Task: estimate the PET-OMat-S (machine-learned potential) result for chromium diarsenide (CrAs2) (#12).
Answer: mean atomic volume 15.4 Å³ per atom

Q: What does PBEsol give for Rh5Ni3Nb4 (#6)?
A: The mean atomic volume is 14.1 Å³ per atom.